Computed values

Task: estimate the RPBE//r2SCAN+rVV10 result for the reaction Ge2H5* → GeH* + GeH4(g) (elimination from an adsorbed fragment; the group's GeH3 leaves with one of its own H atoms) at the two atoms of one dimer (Si-Ge2H5 and Si-H) on otherwise hydrogen-terminated Si(001) 2x1 surface (2.36 nm² cell) (remark: not checked against measurements; the saddle covers only part of the step).
Answer: activation barrier relative to the start of the reaction pathway 1.39 eV, backward barrier from an intermediate 0.22 eV and overall activation energy, largest rise from any state to a later one, with desorption included 1.55 eV